Computed values

r²SCAN run on F on O's site in amorphous Ga-Zn oxide (Ga:Zn = 1:1), at an O site originally bonded to Ga at 1.84 Å, Ga at 1.86 Å, Zn at 1.94 Å, Fermi level at the conduction band minimum, against ½F2 and ½O2 (remark: a learned potential made the glass; not checked against measurements; one site in one model) finished: energy of formation for charge state +1 = -0.29 eV, energy of formation for charge state -1 = 0.89 eV
PBEsol ΔSCF on r²SCAN+rVV10 geometries run on amorphous Al2O3 with 7.2 F per nm², O atom (bonded to H and C; donating an H bond to F) of intact adsorbed acetic acid, coverage 0.90 per nm² (remark: not checked against measurements; one small patch, and a learned potential made the glass; the surface is metastable, as it has a lower form) finished: O 1s core-level shift (CLS) from the O with H and C as bonded neighbors in an isolated AcOH molecule = 0.92 eV
rev-vdW-DF2//r²SCAN+rVV10 run on a-SiO₂ with an OH site density of 4.1 sites/nm², reaction nPrCOOH → C4H7O2* + H* (by O-H scission, opening one of the surface's Si-O bonds; nPrCOOH = butanoic acid), surface cell area 1.45 nm² (remark: not checked against measurements; one patch of a glass that a learned potential made; the slab has a lower form) finished: reaction energy with the products still adsorbed, referenced to the separated reactants = -0.55 eV
HSE06 on r²SCAN geometries run on non-crystalline In–Ga–Zn oxide with [In]:[Ga]:[Zn] = 3:2:1, O atom (bonded to 2 In, 1 Ga and 1 Zn; 3.39 Å from the defect) at an O vacancy holding two H (charge +2; as one H on metal and a hydroxyl; the missing O was bonded to 2 In and 1 Zn; nearest metals In at 1.9 Å, Zn at 2.3 Å, In at 2.6 Å, Ga at 2.9 Å and Ga at 3.3 Å) (remark: such values missed their lab check; a learned potential made the glass) finished: oxygen-17 quadrupolar coupling C_Q = -1.49 MHz
r²SCAN run on the CsCl-type RuSi(110) / 4 atomic planes of hcp Ru(0001) / CsCl-type RuSi(110) junction, listed from the bottom up, matched at 8:15:8 surface cells, strained by up to 1.1%, close-packed rows parallel (remark: this method missed its lab check; an idealized interface) finished: ideal work of adhesion between the ruthenium layer and the RuSi above it = 4.02 J/m2
harmonic transition-state theory on optB88-vdW//rev-vdW-DF2 run on loss of one H atom from adsorbed SiH₂Cl₂ to the Co/Si-terminated CoSi(100) surface, leaving SiHCl₂* and H* (remark: the same calculation in rev-vdW-DF2 missed its lab check on barriers; it probably has a faster way to split) finished: log10(kf/s⁻¹) at 200 °C = 10.3, log10(kf/s⁻¹) at 300 °C = 10.8, log10(kf/s⁻¹) at 400 °C = 11.2, lg(k_rev/s⁻¹) at 300 °C, site-normalised, unit coverages = 11.2, log10 of the probability of reaction per surface impingement from the gas at 300 °C = 0.0
rev-vdW-DF2 run on reaction Ru(tmm)(CO)3* → Ru(CO)3* + tmm* on Ru(0001) precovered with 10.1 H per nm², 1.59 nm² cell, tmm: trimethylenemethane (remark: the search may have missed a lower arrangement of the layer; DFT didn't follow the whole path) finished: Ru-C bond length in the transition state (breaking bond) = 2.18 Å, TS imaginary mode frequency with a frozen slab (absolute value) = 126 cm^-1, net adsorbate charge at the transition state from Bader analysis = -0.98 e, ZPE correction to the forward barrier = -0.08 eV
r²SCAN run on Ta₂Si (ditantalum silicide) in I4/mcm, tetragonal, complex of one Ta atom on an Si site and one Si vacancy (remark: not checked against measurements; a lower path may exist) finished: in-plane migration volume ΔVm (basal plane) = 12.9 Å3, Vineyard attempt frequency in the basal plane = 60 THz, absolute value of the imaginary vibrational frequency at the transition state for diffusion within the basal plane = 2.8 THz
transition-state theory on optB88-vdW//r²SCAN+rVV10 run on bare Pt(111), reaction [C2H4O]H* + HfCl4 → [C2H4O]HfCl3* + HCl at a full inhibitor layer of ethanol (bound by EtOH → C2H5O* + ½ H2; 4.2 per nm²), 1.67 nm² cell, gas at 10 Pa (remark: not checked against measurements; from a constrained structure, not a true saddle; the reference layer relaxed to a lower form; with estimated vibrations) finished: Arrhenius activation energy of the reaction from the adsorbed state at 250 °C = 1.14 eV, log10 of the forward rate constant from the adsorbed state (s⁻¹) at 250 °C = 2.1, log10 of the reactive sticking probability at 250 °C = -1.9
r²SCAN+rVV10 run on atomic Br adsorbed on TiN(111), with a full layer of NH in the places of the next N, adsorbate surface density 1.08 × 10¹⁸ m⁻² (remark: not checked against measurements; an idealized termination) finished: adsorption energy (negative if bound) = -2.70 eV, adsorption energy relative to ½ Br₂ = -1.53 eV
PBEsol on HSE06 geometries run on amorphous HfO2 on amorphous InGaZn4O7, model's 2 O atoms bonded to two Zn and one Hf in the amorphous InGaZn4O7 in a stack (remark: atoms' shifts narrowly missed their lab check; one small model of the interface) finished: average initial-state oxygen 1s core-level binding energy shift with respect to the mean line position within the amorphous InGaZn₄O₇ = -0.68 eV, lowest value of the initial-state O 1s core-level shift (CLS) with the mean line inside the a-InGaZn₄O₇ layer taken as zero = -0.89 eV, maximum initial-state O 1s binding energy minus the corresponding average inside the amorphous InGaZn₄O₇ = -0.47 eV
r²SCAN run on amorphous InGaZnO₄, In atom (bonded to 5 O; to 6 O without the defect; 2.60 Å from the defect) at an O vacancy (charge +2; the missing O was bonded to 3 In and 1 Ga; nearest metals Ga at 2.2 Å, In at 2.2 Å, In at 2.3 Å, In at 2.6 Å and Ga at 3.4 Å) (remark: not checked against measurements; a learned potential made the glass; without the cell's charged background, about 0.2 eV higher per unit of positive charge; with the core hole its sign may differ) finished: In 1s XPS binding energy shift (initial-state approximation) referenced to the mean of all In sites in the defect-free film = 0.52 eV, initial-state ΔBE(In 1s) vs. the same atom without the defect = 0.49 eV
rev-vdW-DF2 run on Mo(CH2CHCH2)Cp(CO)2 adsorbed on Mo(110) precovered with 4.6 NH per nm², 1.75 nm² cell finished: net Bader charge of the adsorbate = -2.95 e, ΔΦ_ads = -0.36 eV, highest harmonic wavenumber of the adsorbate = 3156 cm^-1
ωB97M-V//ωB97X-D3(BJ) run on the gas-phase dissociative electron attachment e⁻ + MgMe(NH2) → Mg(NH2) + CH3⁻ (remark: not checked against measurements) finished: 0 K thermochemical threshold energy = 2.81 eV
CCSD(T) with measured sublimation enthalpies run on reaction Ir(MeCp)(chd)(g) + 63/2 O3(g) → Ir(s) + 12 CO2(g) + 63/2 O2(g) + 15/2 H2O(g), chd: 1,3-cyclohexadiene finished: change in enthalpy on reaction, ΔH, at 298 K = -117.00 eV
transition-state theory on optB88-vdW//r²SCAN+rVV10 run on Co (0001), bare, reaction aniline → NHPh* + H* (by N-H scission), at a gas pressure of 10 Pa, in a 0.84 nm² simulation cell (remark: r2SCAN+rVV10 missed its lab check on sticking probabilities) finished: Arrhenius activation energy of the reaction from the adsorbed state at 250 °C = 0.67 eV, log10 of the forward rate constant from the adsorbed state (s⁻¹) at 250 °C = 6.7, decadic logarithm of the reverse reaction rate constant, k in s⁻¹, at 250 °C = 5.1, log10 of the reactive sticking probability at 250 °C = 0.0
rev-vdW-DF2 run on reaction Si₂H₆* + Cl* → SiH₃SiH₂* + HCl* on Ru/Si-terminated CsCl-type RuSi(110) (remark: this method missed its lab check; an adsorbate has partly split; the top lies below the separated reactants or products) finished: activation energy relative to the separately adsorbed reactants = 0.76 eV
optB86b-vdW on r²SCAN geometries run on TaC in Fm-3m, Zn on Ta's site (remark: not checked against measurements) finished: solution energy of Zn relative to bulk Zn and bulk Ta = 3.66 eV
RPBE ΔSCF on r²SCAN+rVV10 geometries run on clean RuAl(110) slab, surface Ru atom (bonded to H, 6 Al and 4 Ru, and to C of the adsorbate; 0.1 Å above the adsorbate-free surface's top heavy atom) beside reacted HCOOH (split into CHO2 (on Al and Ru) and H (on Ru)), adsorbed at a surface density of 1.00 × 10¹⁴ per cm² (remark: its lab check passed, but had no case like this; its calibration, in a metal, may not carry over; other products may be lower) finished: Ru 3d5/2 core-level binding energy relative to EF (calibrated against one experimental peak) = 279.18 eV
r²SCAN run on amorphous In-Zn oxide (In:Zn = 1:3), In atom (bonded to 5 O; 3.13 Å from the defect) at interstitial H (charge +1; as a hydroxyl; nearest metals Zn at 2.4 Å, Zn at 2.5 Å, Zn at 2.6 Å, In at 2.7 Å and Zn at 2.8 Å) (remark: not checked against measurements; a learned potential made the glass; includes a lasting rearrangement of the glass; without the cell's charged background, about 0.2 eV higher per unit of positive charge; with the core hole its sign may differ) finished: In 1s XPS binding energy shift (initial-state approximation) referenced to the mean of all In sites in the defect-free film = 0.21 eV, initial-state ΔBE(In 1s) vs. the same atom without the defect = -0.01 eV
r²SCAN ΔSCF on r²SCAN+rVV10 geometries run on bare (100)-oriented silicon surface with asymmetric dimers in a primitive (2×2) pattern, surface Si atom (bonded to 3 Si, and to C of the adsorbate; 0.4 Å below the adsorbate-free surface's top heavy atom) beside intact adsorbed hexafluoroacetylacetone (enol), adsorbed at a surface density of 0.85 × 10¹⁴ per cm² (remark: its lab check passed, but had no case like this) finished: BE(Si 2p3/2) relative to E_vac of the surface prior to adsorption (single-line experimental calibration) = 104.57 eV, Si 2p3/2 relative binding energy (substrate line set to zero) = 0.33 eV, Si 2p3/2 XPS shift due to initial-state effects, measured from the substrate's own peak = 0.15 eV, relaxation contribution to the Si 2p3/2 chemical shift with respect to the substrate peak = 0.18 eV
r²SCAN+rVV10 run on β-Ga₂O₃(010) slab with a fluorinated surface holding 11.6 F per nm², ligand transfer F* + Al(C2H5)3 → C2H5* + AlF(C2H5)2, which hands C2H5 to a top Ga atom (originally bonded to 3 F and 2 O), 1.37 nm² supercell (remark: a ligand has nearly transferred in the adsorbed state; the surface is metastable, as it has a lower form) finished: zero-point correction to the adsorption energy before reaction = 0.02 eV
r²SCAN run on C54-titanium disilicide, Hf dopant on a Ti site (remark: not checked against measurements) finished: V_rel = 6.5 Å3, dE_f/dε for biaxial strain in the (001) plane, tension positive = -97 meV/%, formation energy change per unit tensile strain under [100] uniaxial stress = -49 meV/%
PBE0-D3(BJ) run on gas-phase reaction As(OEt)3 → As(OH)(OEt)2 + C2H4 (remark: not checked against measurements) finished: molar enthalpy of reaction, Δ_rH_m, at 298 K = 65.3 kJ/mol, entropy of reaction, ΔS_rxn (T = 298 K, P = 1 bar) = 164 J/(mol K)